Relaxed structures from a DFT study of vanadium (V, which isn't a vacancy) on Al's site in AlN (P63mc)

They can include metastable forms and reference structures, such as a clean host or a free molecule. Learned potentials proposed many of the starting structures, and made any amorphous part.

A periodic cell (Al149N150V, charge +2), relaxed in r2SCAN:
300
Lattice="15.5355 0 0 -7.7677 13.4541 0 0 0 14.9367" pbc="T T T"
Al 0.016 1.804 0
Al 3.106 1.796 -0.001
Al 6.197 1.804 0
Al 9.269 1.822 0.016
Al 12.479 1.822 0.016
Al -1.549 4.491 -0.001
Al 1.554 4.484 -0.001
Al 4.659 4.484 -0.001
Al 7.762 4.491 -0.001
Al 10.874 4.493 0.004
Al -3.11 7.177 0
Al -0.004 7.168 -0.001
Al 3.106 7.156 0
Al 6.217 7.168 -0.001
Al 9.323 7.177 0
Al 1.554 9.808 0.016
Al 4.659 9.808 0.016
Al -4.661 9.864 0
Al -1.561 9.862 0.004
Al 7.774 9.862 0.004
Al -6.207 12.558 -0.001
Al -3.116 12.558 -0.001
Al -0.051 12.588 0.016
Al 6.264 12.588 0.016
N 3.106 12.557 1.802
N -0.003 1.793 1.898
N 3.106 1.794 1.898
N 6.215 1.793 1.898
N 9.32 1.792 1.896
N 12.429 1.792 1.896
N -1.554 4.484 1.897
N 1.553 4.485 1.898
N 4.66 4.485 1.898
N 7.767 4.484 1.897
N 10.874 4.482 1.9
N -3.107 7.175 1.899
N 0 7.176 1.897
N 3.106 7.178 1.898
N 6.213 7.176 1.897
N 9.32 7.175 1.899
N -4.661 9.867 1.899
N -1.552 9.868 1.9
N 1.555 9.867 1.896
N 4.658 9.867 1.896
N 7.765 9.868 1.9
N -6.216 12.558 1.897
N -3.107 12.558 1.897
N 0.001 12.559 1.896
N 6.212 12.559 1.896
Al 1.557 0.898 2.493
Al 4.656 0.898 2.493
Al 7.756 0.904 2.505
Al 13.993 0.904 2.505
Al 10.874 0.954 2.504
Al 0.002 3.59 2.493
Al 3.106 3.588 2.491
Al 6.211 3.59 2.493
Al 9.318 3.603 2.498
Al 12.431 3.603 2.498
Al -1.555 6.279 2.492
Al 1.552 6.275 2.493
Al 4.661 6.275 2.493
Al 7.768 6.279 2.492
Al 10.874 6.283 2.492
Al -3.111 8.968 2.492
Al -0.012 8.959 2.498
Al 3.106 8.956 2.505
Al 6.225 8.959 2.498
Al 9.324 8.968 2.492
Al 1.503 11.632 2.504
Al 4.71 11.632 2.504
Al -4.661 11.659 2.492
Al -1.569 11.655 2.498
Al 7.782 11.655 2.498
N 1.552 0.897 4.389
N 4.661 0.897 4.389
N 7.769 0.896 4.393
N 10.874 0.886 4.378
N 13.98 0.896 4.393
N -0.002 3.587 4.389
N 3.106 3.588 4.389
N 6.214 3.587 4.389
N 9.322 3.584 4.391
N 12.427 3.584 4.391
N -1.554 6.278 4.389
N 1.553 6.28 4.389
N 4.66 6.28 4.389
N 7.767 6.278 4.389
N 10.874 6.277 4.39
N -3.107 8.97 4.39
N 0.002 8.973 4.391
N 3.106 8.971 4.393
N 6.21 8.973 4.391
N 9.319 8.97 4.39
N -4.661 11.661 4.389
N -1.55 11.661 4.391
N 1.562 11.666 4.378
N 4.651 11.666 4.378
N 7.763 11.661 4.391
Al 0.004 1.797 4.985
Al 3.106 1.795 4.981
Al 6.209 1.797 4.985
Al 9.316 1.797 4.989
Al 12.433 1.797 4.989
Al -1.552 4.486 4.983
Al 1.554 4.484 4.981
Al 4.659 4.484 4.981
Al 7.765 4.486 4.983
Al 10.874 4.487 4.985
Al -3.108 7.176 4.981
Al -0.001 7.173 4.983
Al 3.106 7.17 4.985
Al 6.214 7.173 4.983
Al 9.321 7.176 4.981
Al -4.661 9.866 4.981
Al -1.557 9.865 4.985
Al 1.553 9.861 4.989
Al 4.66 9.861 4.989
Al 7.769 9.865 4.985
Al -6.213 12.559 4.983
Al -3.11 12.559 4.983
Al -0.005 12.56 4.989
Al 3.106 12.557 5
Al 6.218 12.56 4.989
N -0.002 1.793 6.882
N 3.106 1.794 6.879
N 6.215 1.793 6.882
N 9.323 1.792 6.884
N 12.425 1.792 6.884
N -1.555 4.484 6.881
N 1.553 4.485 6.879
N 4.66 4.485 6.879
N 7.768 4.484 6.881
N 10.874 4.484 6.882
N -3.108 7.175 6.88
N 0 7.177 6.881
N 3.106 7.177 6.882
N 6.213 7.177 6.881
N 9.32 7.175 6.88
N -4.661 9.867 6.88
N -1.553 9.867 6.882
N 1.554 9.87 6.884
N 4.659 9.87 6.884
N 7.766 9.867 6.882
N -6.216 12.557 6.881
N -3.107 12.557 6.881
N 0.003 12.556 6.884
N 3.106 12.557 6.892
N 6.21 12.556 6.884
Al 1.555 0.897 7.47
Al 4.658 0.897 7.47
Al 7.765 0.899 7.472
Al 10.874 0.902 7.478
Al 13.984 0.899 7.472
Al 0 3.589 7.47
Al 3.106 3.588 7.468
Al 6.213 3.589 7.47
Al 9.32 3.592 7.471
Al 12.428 3.592 7.471
Al -1.555 6.279 7.469
Al 1.552 6.277 7.47
Al 4.661 6.277 7.47
Al 7.768 6.279 7.469
Al 10.874 6.281 7.469
Al -3.109 8.969 7.469
Al -0.004 8.967 7.471
Al 3.106 8.967 7.472
Al 6.217 8.967 7.471
Al 9.322 8.969 7.469
Al -4.661 11.659 7.469
Al -1.558 11.659 7.471
Al 1.549 11.658 7.478
Al 4.664 11.658 7.478
Al 7.771 11.659 7.471
N 1.553 0.897 9.37
N 4.66 0.897 9.37
N 7.767 0.897 9.376
N 10.874 0.899 9.384
N 13.981 0.897 9.376
N -0.001 3.588 9.37
N 3.106 3.588 9.369
N 6.214 3.588 9.37
N 9.32 3.588 9.373
N 12.428 3.588 9.373
N -1.554 6.279 9.37
N 1.552 6.279 9.37
N 4.66 6.279 9.37
N 7.767 6.279 9.37
N 10.874 6.279 9.369
N -3.108 8.969 9.369
N 0 8.969 9.373
N 3.106 8.97 9.376
N 6.213 8.969 9.373
N 9.321 8.969 9.369
N -4.661 11.66 9.37
N -1.554 11.661 9.373
N 1.551 11.659 9.384
N 4.662 11.659 9.384
N 7.767 11.661 9.373
Al 3.106 12.557 9.935
Al 0.005 1.797 9.955
Al 3.106 1.795 9.955
Al 6.208 1.797 9.955
Al 9.314 1.801 9.952
Al 12.434 1.801 9.952
Al -1.552 4.487 9.956
Al 1.554 4.484 9.955
Al 4.659 4.484 9.955
Al 7.765 4.487 9.956
Al 10.874 4.489 9.955
Al -3.108 7.176 9.956
Al -0.002 7.172 9.956
Al 3.106 7.169 9.955
Al 6.214 7.172 9.956
Al 9.321 7.176 9.956
Al -4.661 9.866 9.956
Al -1.558 9.864 9.955
Al 1.55 9.857 9.952
Al 4.663 9.857 9.952
Al 7.771 9.864 9.955
Al -6.211 12.558 9.956
Al -3.111 12.558 9.956
Al -0.01 12.559 9.952
Al 6.223 12.559 9.952
N 0 1.794 11.858
N 3.106 1.794 11.857
N 6.213 1.794 11.858
N 9.321 1.792 11.869
N 12.427 1.792 11.869
N -1.555 4.484 11.859
N 1.553 4.485 11.857
N 4.66 4.485 11.857
N 7.767 4.484 11.859
N 10.874 4.484 11.859
N -3.108 7.176 11.857
N 0 7.176 11.859
N 3.106 7.175 11.858
N 6.213 7.176 11.859
N 9.321 7.176 11.857
N -4.661 9.866 11.857
N -1.554 9.867 11.859
N 1.554 9.868 11.869
N 4.659 9.868 11.869
N 7.767 9.867 11.859
N -6.216 12.557 11.859
N -3.107 12.557 11.859
N 0.001 12.558 11.869
N 3.106 12.557 11.861
N 6.212 12.558 11.869
Al 1.557 0.898 12.443
Al 4.656 0.898 12.443
Al 7.756 0.903 12.439
Al 10.874 0.902 12.376
Al 13.992 0.903 12.439
Al 0.002 3.591 12.443
Al 3.106 3.588 12.444
Al 6.211 3.591 12.443
Al 9.32 3.598 12.441
Al 12.428 3.598 12.441
Al -1.556 6.28 12.442
Al 1.552 6.275 12.443
Al 4.661 6.275 12.443
Al 7.769 6.28 12.442
Al 10.874 6.282 12.444
Al -3.111 8.968 12.444
Al -0.009 8.964 12.441
Al 3.106 8.957 12.439
Al 6.222 8.964 12.441
Al 9.324 8.968 12.444
Al -4.661 11.658 12.442
Al -1.563 11.656 12.441
Al 1.548 11.658 12.376
Al 4.665 11.658 12.376
Al 7.776 11.656 12.441
N 1.553 0.895 14.345
N 4.66 0.895 14.345
N 7.765 0.898 14.345
N 13.983 0.898 14.345
N -0.003 3.589 14.345
N 3.106 3.588 14.346
N 6.216 3.589 14.345
N 9.326 3.582 14.346
N 12.422 3.582 14.346
N -1.556 6.28 14.344
N 1.551 6.28 14.345
N 4.662 6.28 14.345
N 7.769 6.28 14.344
N 10.874 6.277 14.346
N -3.107 8.97 14.346
N 0.002 8.978 14.346
N 3.106 8.967 14.345
N 6.211 8.978 14.346
N 9.319 8.97 14.346
N -4.661 11.658 14.344
N -1.546 11.658 14.346
N 7.759 11.658 14.346
N 10.874 0.842 14.364
N 1.6 11.688 14.364
N 4.613 11.688 14.364
V 3.106 12.557 14.913

A periodic cell (Al149N150V, charge +1, net moment 1 μB), relaxed in r2SCAN:
300
Lattice="15.5355 0 0 -7.7677 13.4541 0 0 0 14.9367" pbc="T T T"
Al 4.66 4.482 -0.001
Al -3.108 7.177 -0.001
Al -0.002 7.174 -0.001
Al 9.322 7.174 -0.001
N 0.001 1.797 1.899
N 3.106 1.794 1.899
N 6.214 1.794 1.899
N 9.319 1.797 1.899
N 12.428 1.8 1.901
N -1.553 4.487 1.9
N 1.554 4.484 1.899
N 4.66 4.484 1.9
N 7.766 4.484 1.899
N 10.873 4.487 1.9
N -3.108 7.177 1.9
N 0.001 7.177 1.9
N 3.106 7.171 1.9
N 6.214 7.171 1.9
N 9.319 7.177 1.9
N 4.66 9.846 1.918
N -4.661 9.869 1.899
N -1.554 9.869 1.899
N 1.553 9.869 1.9
N 7.767 9.869 1.9
N -6.216 12.56 1.898
N -3.108 12.559 1.899
N 0.001 12.56 1.898
N 3.106 12.578 1.889
N 6.214 12.577 1.889
V 4.66 11.646 2.435
Al 1.556 0.901 2.491
Al 4.66 0.899 2.49
Al 7.763 0.901 2.491
Al 10.871 0.938 2.503
Al 13.985 0.938 2.503
Al 0.001 3.594 2.491
Al 3.107 3.587 2.49
Al 6.213 3.587 2.49
Al 9.319 3.594 2.491
Al 12.428 3.601 2.491
Al -1.555 6.281 2.49
Al 1.548 6.272 2.491
Al 4.66 6.271 2.493
Al 7.772 6.272 2.491
Al 10.875 6.281 2.49
Al 3.069 8.942 2.504
Al 6.251 8.942 2.504
Al -3.108 8.97 2.489
Al -0.01 8.967 2.49
Al 9.33 8.967 2.49
Al -4.657 11.661 2.489
Al -1.559 11.661 2.489
Al 1.525 11.651 2.496
Al 7.794 11.651 2.496
N 1.551 0.897 4.39
N 4.66 0.897 4.389
N 7.769 0.897 4.39
N 10.876 0.896 4.392
N 13.979 0.896 4.392
N -0.002 3.587 4.39
N 3.106 3.588 4.39
N 6.214 3.588 4.39
N 9.322 3.587 4.39
N 12.428 3.587 4.39
N -1.554 6.279 4.389
N 1.552 6.278 4.39
N 4.66 6.278 4.391
N 7.768 6.278 4.39
N 10.874 6.279 4.389
N -3.108 8.97 4.389
N 0 8.97 4.389
N 3.103 8.965 4.392
N 6.216 8.965 4.392
N 9.32 8.97 4.389
N 4.66 11.649 4.353
N -4.662 11.661 4.388
N -1.554 11.661 4.388
N 1.552 11.659 4.385
N 7.768 11.659 4.385
Al 0.004 1.798 4.985
Al 3.108 1.794 4.981
Al 6.212 1.794 4.981
Al 9.316 1.798 4.985
Al 12.428 1.8 4.989
Al -1.554 4.487 4.982
Al 1.553 4.483 4.982
Al 4.66 4.481 4.982
Al 7.767 4.483 4.982
Al 10.874 4.487 4.982
Al -3.108 7.176 4.98
Al -0.002 7.174 4.982
Al 3.104 7.165 4.987
Al 6.216 7.165 4.987
Al 9.322 7.174 4.982
Al 4.66 9.835 4.988
Al -4.659 9.866 4.981
Al -1.556 9.866 4.981
Al 1.547 9.863 4.988
Al 7.773 9.863 4.988
Al -6.208 12.56 4.983
Al -3.108 12.558 4.98
Al -0.007 12.56 4.983
Al 3.085 12.563 4.982
Al 6.234 12.563 4.982
N -0.002 1.792 6.881
N 3.106 1.793 6.879
N 6.214 1.793 6.879
N 9.322 1.792 6.881
N 12.428 1.793 6.883
N -1.554 4.485 6.88
N 1.553 4.484 6.88
N 4.66 4.485 6.88
N 7.767 4.484 6.88
N 10.874 4.485 6.88
N -3.108 7.176 6.879
N 0 7.176 6.88
N 3.107 7.176 6.882
N 6.213 7.176 6.882
N 9.32 7.176 6.88
N -4.662 9.867 6.879
N -1.554 9.867 6.879
N 1.554 9.867 6.882
N 4.66 9.869 6.875
N 7.766 9.867 6.882
N -6.217 12.556 6.88
N -3.108 12.557 6.879
N 0.002 12.556 6.88
N 3.111 12.553 6.873
N 6.209 12.553 6.873
Al 1.554 0.897 7.471
Al 4.66 0.897 7.47
Al 7.766 0.897 7.471
Al 10.874 0.898 7.473
Al 13.981 0.898 7.473
Al -0.001 3.589 7.471
Al 3.106 3.587 7.47
Al 6.214 3.587 7.47
Al 9.321 3.589 7.471
Al 12.428 3.591 7.472
Al -1.555 6.279 7.47
Al 1.551 6.277 7.472
Al 4.66 6.276 7.473
Al 7.769 6.277 7.472
Al 10.875 6.279 7.47
Al -3.108 8.969 7.47
Al -0.003 8.968 7.472
Al 3.104 8.967 7.475
Al 6.216 8.967 7.475
Al 9.323 8.968 7.472
Al -4.66 11.66 7.47
Al -1.555 11.66 7.47
Al 1.552 11.659 7.474
Al 4.66 11.659 7.479
Al 7.768 11.659 7.474
N 1.553 0.897 9.37
N 4.66 0.897 9.369
N 7.767 0.897 9.37
N 10.874 0.894 9.372
N 13.981 0.894 9.372
N -0.001 3.587 9.37
N 3.106 3.588 9.37
N 6.214 3.588 9.37
N 9.321 3.587 9.37
N 12.428 3.587 9.37
N -1.554 6.279 9.369
N 1.553 6.279 9.371
N 4.66 6.279 9.372
N 7.767 6.279 9.371
N 10.874 6.279 9.369
N -3.108 8.97 9.369
N 0 8.97 9.371
N 3.108 8.97 9.373
N 6.212 8.97 9.373
N 9.32 8.97 9.371
N -4.662 11.66 9.369
N -1.554 11.66 9.369
N 1.555 11.661 9.373
N 4.66 11.66 9.376
N 7.765 11.661 9.373
Al 0.001 1.795 9.958
Al 3.107 1.794 9.958
Al 6.213 1.794 9.958
Al 9.319 1.795 9.958
Al 12.428 1.796 9.958
Al -1.554 4.486 9.959
Al 1.553 4.484 9.959
Al 4.66 4.483 9.959
Al 7.767 4.484 9.959
Al 10.874 4.486 9.959
Al -3.108 7.176 9.958
Al -0.001 7.175 9.959
Al 3.106 7.173 9.96
Al 6.214 7.173 9.96
Al 9.321 7.175 9.959
Al -4.66 9.866 9.958
Al -1.555 9.866 9.958
Al 1.552 9.865 9.96
Al 4.66 9.864 9.965
Al 7.768 9.865 9.96
Al -6.213 12.558 9.958
Al -3.108 12.558 9.958
Al -0.003 12.558 9.958
Al 3.105 12.558 9.965
Al 6.214 12.558 9.965
N 0 1.795 11.859
N 3.107 1.794 11.858
N 6.213 1.794 11.858
N 9.32 1.795 11.859
N 12.428 1.795 11.86
N -1.554 4.485 11.859
N 1.553 4.485 11.859
N 4.66 4.485 11.859
N 7.767 4.485 11.859
N 10.874 4.485 11.859
N -3.108 7.176 11.858
N -0.001 7.176 11.859
N 3.106 7.175 11.861
N 6.214 7.175 11.861
N 9.321 7.176 11.859
N -4.661 9.867 11.859
N -1.554 9.867 11.859
N 1.553 9.866 11.862
N 4.66 9.866 11.87
N 7.767 9.866 11.862
N -6.214 12.558 11.859
N -3.108 12.558 11.858
N -0.001 12.558 11.859
N 3.107 12.557 11.87
N 6.213 12.557 11.87
Al 1.555 0.899 12.446
Al 4.66 0.898 12.446
Al 7.765 0.899 12.446
Al 10.873 0.904 12.443
Al 13.982 0.904 12.443
Al 0 3.59 12.446
Al 3.107 3.588 12.447
Al 6.213 3.588 12.447
Al 9.32 3.59 12.446
Al 12.428 3.592 12.446
Al -1.555 6.279 12.447
Al 1.551 6.277 12.446
Al 4.66 6.276 12.447
Al 7.769 6.277 12.446
Al 10.875 6.279 12.447
Al -3.108 8.969 12.446
Al -0.004 8.968 12.446
Al 3.102 8.965 12.445
Al 6.218 8.965 12.445
Al 9.324 8.968 12.446
Al -4.659 11.66 12.446
Al -1.556 11.66 12.446
Al 1.547 11.659 12.443
Al 4.66 11.659 12.444
Al 7.773 11.659 12.443
N 1.552 0.898 14.348
N 4.66 0.897 14.347
N 7.768 0.898 14.348
N 10.875 0.901 14.348
N 13.981 0.901 14.348
N -0.001 3.589 14.347
N 3.106 3.588 14.347
N 6.214 3.588 14.347
N 9.321 3.589 14.347
N 12.428 3.59 14.348
N -1.555 6.28 14.348
N 1.552 6.279 14.348
N 4.66 6.278 14.349
N 7.768 6.279 14.348
N 10.874 6.28 14.348
N -3.108 8.97 14.347
N -0.001 8.969 14.348
N 9.321 8.969 14.348
N -4.661 11.661 14.347
N -1.555 11.661 14.347
N 1.55 11.659 14.349
N 7.77 11.659 14.349
N 3.105 8.968 14.355
N 6.215 8.968 14.355
N 4.66 11.657 14.369
Al 0.004 1.8 14.933
Al 3.108 1.795 14.935
Al 6.212 1.795 14.935
Al 9.316 1.8 14.933
Al 12.428 1.802 14.934
Al -1.554 4.488 14.935
Al 1.553 4.484 14.935
Al 7.767 4.484 14.935
Al 10.874 4.488 14.935
Al 3.105 7.167 14.935
Al 6.215 7.167 14.935
Al -4.659 9.867 14.935
Al -1.556 9.867 14.935
Al 1.546 9.864 14.933
Al 4.66 9.853 14.901
Al 7.774 9.864 14.933
Al -6.209 12.56 14.932
Al -3.108 12.559 14.934
Al -0.007 12.56 14.932
Al 3.094 12.565 14.896
Al 6.226 12.565 14.896

A periodic cell (Al149N150V, net moment 2 μB), relaxed in r2SCAN:
300
Lattice="15.5355 0 0 -7.7677 13.4541 0 0 0 14.9367" pbc="T T T"
Al 0.002 1.798 0
Al 3.107 1.794 0.001
Al 6.213 1.794 0.001
Al 9.318 1.798 0
Al 12.428 1.796 -0.001
Al -1.554 4.486 0
Al 1.553 4.485 0
Al 4.66 4.484 0.001
Al 7.767 4.485 0
Al 10.874 4.486 0
Al -3.108 7.176 0
Al -0.001 7.175 0
Al 3.104 7.172 0
Al 6.216 7.172 0
Al 9.321 7.175 0
Al -4.66 9.866 0
Al -1.555 9.866 0
Al 1.551 9.866 -0.001
Al 7.769 9.866 -0.001
Al -6.21 12.557 0
Al -3.108 12.557 0
Al -0.006 12.557 0
N 0.01 1.809 1.899
N 3.109 1.795 1.901
N 6.211 1.795 1.901
N 9.31 1.809 1.899
N 12.428 1.795 1.901
N -1.554 4.486 1.901
N 1.554 4.484 1.9
N 4.66 4.482 1.901
N 7.766 4.484 1.9
N 10.874 4.486 1.901
N -3.108 7.176 1.901
N -0.002 7.175 1.901
N 3.099 7.159 1.899
N 6.221 7.159 1.899
N 9.322 7.175 1.901
N 4.66 9.773 1.876
N -4.66 9.866 1.901
N -1.556 9.866 1.901
N 1.552 9.866 1.901
N 7.768 9.866 1.901
N -6.197 12.559 1.899
N -3.108 12.558 1.9
N -0.018 12.559 1.899
N 3.025 12.604 1.876
N 6.295 12.604 1.876
V 4.66 11.66 2.426
Al 1.556 0.899 2.489
Al 4.66 0.897 2.49
Al 7.764 0.899 2.489
Al 10.86 0.92 2.495
Al 13.996 0.92 2.495
Al 0.002 3.594 2.492
Al 3.107 3.588 2.49
Al 6.213 3.588 2.49
Al 9.318 3.594 2.492
Al 12.428 3.591 2.491
Al -1.555 6.279 2.491
Al 1.549 6.273 2.492
Al 4.66 6.275 2.489
Al 7.771 6.273 2.492
Al 10.875 6.279 2.491
Al 3.094 8.946 2.495
Al 6.226 8.946 2.495
Al -3.108 8.968 2.491
Al -0.003 8.968 2.491
Al 9.323 8.968 2.491
Al -4.654 11.66 2.492
Al -1.561 11.66 2.492
Al 1.526 11.661 2.495
Al 7.794 11.661 2.495
N 1.553 0.897 4.391
N 4.66 0.897 4.391
N 7.766 0.897 4.391
N 10.872 0.901 4.393
N 13.983 0.901 4.393
N 0 3.59 4.392
N 3.106 3.588 4.391
N 6.214 3.588 4.391
N 9.32 3.59 4.392
N 12.428 3.588 4.391
N -1.555 6.279 4.391
N 1.552 6.278 4.392
N 4.66 6.278 4.391
N 7.768 6.278 4.392
N 10.875 6.279 4.391
N -3.108 8.969 4.391
N -0.001 8.969 4.391
N 3.104 8.965 4.393
N 6.216 8.965 4.393
N 9.321 8.969 4.391
N -4.66 11.66 4.392
N -1.556 11.66 4.392
N 1.548 11.66 4.393
N 4.66 11.66 4.438
N 7.772 11.66 4.393
Al 0.002 1.796 4.982
Al 3.107 1.794 4.98
Al 6.213 1.794 4.98
Al 9.318 1.796 4.982
Al 12.428 1.794 4.982
Al -1.554 4.485 4.981
Al 1.553 4.485 4.982
Al 4.66 4.484 4.98
Al 7.767 4.485 4.982
Al 10.874 4.485 4.981
Al -3.108 7.176 4.98
Al -0.001 7.175 4.981
Al 3.106 7.173 4.982
Al 6.214 7.173 4.982
Al 9.321 7.175 4.981
Al -4.661 9.866 4.981
Al -1.555 9.866 4.981
Al 1.553 9.866 4.982
Al 4.66 9.862 4.983
Al 7.767 9.866 4.982
Al -6.212 12.558 4.982
Al -3.108 12.558 4.982
Al -0.004 12.558 4.982
Al 3.102 12.56 4.983
Al 6.217 12.56 4.983
N 0 1.795 6.882
N 3.107 1.794 6.88
N 6.213 1.794 6.88
N 9.32 1.795 6.882
N 12.428 1.794 6.883
N -1.554 4.485 6.88
N 1.553 4.485 6.881
N 4.66 4.484 6.88
N 7.767 4.485 6.881
N 10.874 4.485 6.88
N -3.108 7.176 6.88
N -0.001 7.176 6.88
N 3.106 7.174 6.882
N 6.214 7.174 6.882
N 9.321 7.176 6.88
N -4.661 9.866 6.88
N -1.555 9.866 6.88
N 1.553 9.867 6.883
N 4.66 9.861 6.885
N 7.767 9.867 6.883
N -6.214 12.558 6.882
N -3.108 12.558 6.881
N -0.002 12.558 6.882
N 3.102 12.56 6.885
N 6.218 12.56 6.885
Al 1.554 0.898 7.47
Al 4.66 0.897 7.469
Al 7.766 0.898 7.47
Al 10.873 0.898 7.472
Al 13.982 0.898 7.472
Al -0.001 3.589 7.47
Al 3.107 3.588 7.469
Al 6.213 3.588 7.469
Al 9.321 3.589 7.47
Al 12.428 3.588 7.469
Al -1.554 6.279 7.47
Al 1.552 6.278 7.47
Al 4.66 6.278 7.47
Al 7.768 6.278 7.47
Al 10.874 6.279 7.47
Al -3.108 8.969 7.47
Al -0.001 8.969 7.469
Al 3.106 8.968 7.472
Al 6.213 8.968 7.472
Al 9.321 8.969 7.469
Al -4.661 11.66 7.47
Al -1.555 11.66 7.47
Al 1.552 11.661 7.472
Al 4.66 11.66 7.463
Al 7.768 11.661 7.472
N 1.554 0.898 9.369
N 4.66 0.897 9.369
N 7.766 0.898 9.369
N 10.874 0.897 9.373
N 13.982 0.897 9.373
N -0.001 3.588 9.369
N 3.107 3.588 9.369
N 6.213 3.588 9.369
N 9.321 3.588 9.369
N 12.428 3.589 9.369
N -1.554 6.279 9.369
N 1.552 6.279 9.369
N 4.66 6.278 9.369
N 7.768 6.279 9.369
N 10.874 6.279 9.369
N -3.108 8.969 9.369
N -0.002 8.969 9.369
N 3.107 8.969 9.373
N 6.213 8.969 9.373
N 9.321 8.969 9.369
N -4.661 11.66 9.369
N -1.555 11.66 9.369
N 1.553 11.661 9.373
N 4.66 11.66 9.368
N 7.767 11.661 9.373
Al 0 1.795 9.958
Al 3.107 1.794 9.959
Al 6.213 1.794 9.959
Al 9.319 1.795 9.958
Al 12.428 1.796 9.957
Al -1.554 4.485 9.958
Al 1.553 4.485 9.958
Al 4.66 4.484 9.959
Al 7.767 4.485 9.958
Al 10.874 4.485 9.958
Al -3.108 7.176 9.959
Al -0.001 7.176 9.958
Al 3.106 7.174 9.958
Al 6.214 7.174 9.958
Al 9.321 7.176 9.958
Al -4.661 9.866 9.958
Al -1.555 9.866 9.958
Al 1.551 9.866 9.957
Al 4.66 9.868 9.96
Al 7.768 9.866 9.957
Al -6.214 12.558 9.958
Al -3.108 12.558 9.958
Al -0.002 12.558 9.958
Al 3.108 12.556 9.96
Al 6.212 12.556 9.96
N 0.001 1.795 11.857
N 3.107 1.794 11.859
N 6.213 1.794 11.859
N 9.319 1.795 11.857
N 12.428 1.797 11.856
N -1.554 4.485 11.858
N 1.553 4.485 11.858
N 4.66 4.484 11.859
N 7.767 4.485 11.858
N 10.874 4.485 11.858
N -3.108 7.176 11.859
N -0.001 7.175 11.858
N 3.106 7.174 11.857
N 6.213 7.174 11.857
N 9.321 7.175 11.858
N -4.661 9.866 11.858
N -1.555 9.866 11.858
N 1.551 9.865 11.856
N 4.66 9.869 11.865
N 7.769 9.865 11.856
N -6.213 12.558 11.857
N -3.108 12.558 11.858
N -0.003 12.558 11.857
N 3.108 12.556 11.865
N 6.212 12.556 11.865
Al 1.553 0.897 12.447
Al 4.66 0.897 12.448
Al 7.766 0.897 12.447
Al 10.874 0.902 12.443
Al 13.982 0.902 12.443
Al 0 3.589 12.447
Al 3.106 3.588 12.448
Al 6.213 3.588 12.448
Al 9.32 3.589 12.447
Al 12.428 3.589 12.448
Al -1.554 6.279 12.448
Al 1.552 6.278 12.447
Al 4.66 6.278 12.447
Al 7.768 6.278 12.447
Al 10.874 6.279 12.448
Al -3.108 8.969 12.448
Al -0.002 8.969 12.448
Al 3.103 8.967 12.443
Al 6.217 8.967 12.443
Al 9.322 8.969 12.448
Al -4.66 11.66 12.447
Al -1.555 11.66 12.447
Al 1.549 11.658 12.443
Al 7.771 11.658 12.443
Al 4.66 11.66 12.461
N 1.553 0.897 14.348
N 4.66 0.897 14.348
N 7.767 0.897 14.348
N 10.873 0.906 14.34
N 13.982 0.906 14.34
N 0 3.59 14.346
N 3.106 3.588 14.348
N 6.214 3.588 14.348
N 9.32 3.59 14.346
N 12.428 3.59 14.348
N -1.555 6.279 14.348
N 1.551 6.277 14.346
N 4.66 6.278 14.348
N 7.769 6.277 14.346
N 10.875 6.279 14.348
N -3.108 8.969 14.348
N -0.002 8.969 14.348
N 3.099 8.964 14.34
N 6.221 8.964 14.34
N 9.322 8.969 14.348
N -4.659 11.659 14.346
N -1.557 11.659 14.346
N 1.544 11.657 14.34
N 7.775 11.657 14.34
N 4.66 11.66 14.383
Al 4.66 9.843 14.924
Al 3.086 12.569 14.924
Al 6.234 12.569 14.924
